DFT results

compound & theory & remark & segregation energy E_seg with respect to the same type of site at a depth of 4.3 Å (negative if this site is favoured) [eV] \\
\hline
single Ir-for-Co substitution 0.9 Å under the mixed Co–Si termination of CoSi(100) & RPBE on rescaled rev-vdW-DF2 geometries & the same calculation in rev-vdW-DF2 missed its lab check on pure metals & -0.49 \\